First-principles data

compound, symmetry, method, result
B2PSb, R3m, BLYP, electron effective mass 0.32 m0
TiPtTe4, P2/m, PBE+D3(BJ), average volume per atom 25.5 Å³ per atom